At the PET-OMat-S (machine-learned potential) level, indium substituting for tin (In_Sn) in Ag₆SnSb (space group P4/mmm) (1 in 4) shows a substitution energy E_sub of -0.13 eV.
According to HSE06, a (112̄0)-oriented surface of CoPtNi₂Si₅ (space group P3m1) (5.6 Å film) (remark: doubtful: it includes the strain energy of another functional's geometry) has a specific surface energy of 1.54 J/m².
At the r2SCAN+D3(BJ) level, Ba₂SrV₃O₉ (space group P3̄m1) shows a density of states within about 0.4 eV of the Fermi energy of 0.348 states/eV per atom, a spin polarization near E_F of 91.35 % and a highest spin magnetic moment among all atomic sites of 0.928 Bohr magnetons.
According to r²SCAN, Eu substituting for Ga (site 3 of 5) in Ga5N3P2 (space group R3m) (1 in 15) (remark: doubtful: this method may have relaxed the cell to another structure than the given one) has a density of states within about 0.4 eV of the Fermi energy of 0.168 states/eV per atom and a spin polarization near E_F of 54.39 %.
At the WC level, Cd₄HgS₅ (space group Imm2) shows a B_0 of 62 GPa.
According to SevenNet-0 (machine-learned potential), a neutral gallium vacancy (V_Ga) in Rh₇Ga (space group Fm3̄m) (32-atom cell, Ga-rich) has a formation energy E_f of 2.67 eV.
According to r²SCAN, LaAuInGa2 (space group Imm2) has an E_f of -0.69 eV per atom.
At the HSE06 level, Sr₂Ni₃Pd₃Sn (space group P1) shows a density of states within about 0.4 eV of the Fermi energy of 0.304 states/eV per atom and an alloy formation enthalpy from the C2/m parent compounds Sr₂Pd₆Sn and Sr₂Ni₆Sn of 9.310 meV/atom.
According to PBEsol, palladium substituting for nickel (Pd_Ni) in NiZnAs (space group F4̄3m) (1 in 8) has a substitution energy E_sub of -0.05 eV.
According to LDA, a neutral aluminum vacancy (V_Al) (site 2 of 2) in InAl₂N₃ (space group R3) (24-atom cell) has a theoretical widest DOS gap near the Fermi level E_F of 0.860 eV and a theoretical E_LUMO − E_HOMO of 0.101 eV.
According to r2SCAN+SOC, Zr₃PtCu₂Al₃ (space group P6̄2m) (remark: doubtful: it includes the strain energy of another functional's geometry) has an E_f of -0.72 eV per atom.
According to OFR2, a neutral tellurium-on-hafnium antisite (Te_Hf) (11-fold site) in Hf₆PtTe₂ (space group P31m) (27-atom cell) has a density of states within about 0.4 eV of the Fermi energy of 0.633 states/eV per atom.
At the PBEsol level, a neutral barium vacancy (V_Ba) in BaLaTe₂ (space group P6₃/mmc) (32-atom cell) shows a density of states within about 0.4 eV of the Fermi energy of 0.460 states/eV per atom.
At the r²SCAN level, Pt substituting for Cd in CdCN2 (space group R-3m) (1 in 16) shows a substitution energy E_sub of 3.21 eV.
At the PBEsol level, ScRuCo₂C (space group P4/mmm) shows a magnetic moment of 0.19 μ_B/atom.
According to mBEEF, NaFeSO₄F (space group P1̄) has a theoretical widest DOS gap near the Fermi level E_F of 1.839 eV and a theoretical E_LUMO − E_HOMO of 1.339 eV.
At the r²SCAN level, ZnIr₂Sn₂ (space group P3̄m1) shows an a-axis lattice constant of 4.360 Å and a unit-cell edge length c of 5.492 Å.
According to r²SCAN, Sr2LaRh4Sb3 (space group C222) has a density of states within about 0.4 eV of the Fermi energy of 0.589 states/eV per atom.
According to HSE06, a neutral germanium vacancy (V_Ge) (site 1 of 2) in SnGe₃Si₆ (space group I4̄m2) (30-atom cell) has a theoretical E_LUMO − E_HOMO of 0.000 eV.
According to PBEsol, a neutral fluorine vacancy (V_F) (site 1 of 2) in CsH₄AlO₂F₄ (space group C2/c) (24-atom cell, from the pure elements) (remark: doubtful: a label or description may not fit the structure that was computed) has a formation energy E_f of 6.49 eV.
At the HSE06 level, Ta substituting for Zr in Zr3Zn3N (space group Fd-3m) (1 in 12) shows a substitution energy E_sub of 0.74 eV.
According to HSE12, a neutral tin-on-platinum antisite (Sn_Pt) in ScPtNiSn (space group F4̄3m) (32-atom cell) has a density of states within about 0.4 eV of the Fermi energy of 0.301 states/eV per atom.
According to HSE06, Ta₄TiWMo₁₀ (space group Cmmm) has a density of states within about 0.4 eV of the Fermi energy of 0.491 states/eV per atom and an alloy formation enthalpy from the I4/mmm parent compounds Ta₂TiMo₅ and Ta₂WMo₅ of -6.504 meV/atom.
At the PET-MAD-S 1.6 (machine-learned potential) level, a (0001)-oriented surface of CuZnAs (space group P3̄m1) (7.2 Å film) shows a specific surface energy of 0.56 J/m².